Calculated properties

The initial uptake of tricarbonyl(trimethylenemethane)ruthenium after the inhibitor (dimethylamino)trimethylsilane (100 Pa; a layer with a one-molecule gap in each cell wherever it stays) on H/Si(100)-(2×1) (1 H per dimer atom) vs a-SiO2 (OH density 4.1 nm⁻²) (partial pressure of the precursor: 10 Pa) was studied in transition-state theory on HSE06-D3(BJ)//r2SCAN+rVV10 (no better than guessing on published processes) (remark: r2SCAN+rVV10 missed its lab check on sticking probabilities; first steps on ideal surfaces, not a film's selectivity; one patch of a glass that a learned potential made; the limits are for a further step that takes 1 s or no time; the reference surface relaxed to a lower form; the slab has a lower form; this approach missed its lab check on selectivity; uptake on H-terminated Si is rough; uptake on SiO2 is rough), where its lower-bound log10 uptake selectivity (rate on H-terminated Si over rate on SiO2) at 250 °C equals 2.8 and its log10 uptake rate ratio (H-terminated Si/SiO2, 250 °C, upper bound) equals 4.2.